Computed values

Experimentally, NdFeSi (P4/nmm) has a saturation moment per atom of 0.467 μB (PbFCl type).
Q: What does DFT (PBEsol) give for NdFeSi in P4/nmm (remark: 4f moments left out)?
A: The total magnetic moment per atom is 0.00 μ_B/atom.

Q: What does r2SCAN meta-GGA give for Y2O2(O2) in C2/m?
A: The total magnetic moment per atom is 0.00 μ_B/atom.